Simulation summary

1T-SnSeS, 1:1 superlattice by HSE06+D3 => density ρ 5.091 g/cc, avg. NN distance r$_{NN}$ 2.615 Å, a 3.731 Å, c lattice constant 6.218 Å, average bond length from Se to its 3 closest atoms 2.671 Å, average bond length from S to its 3 closest atoms 2.587 Å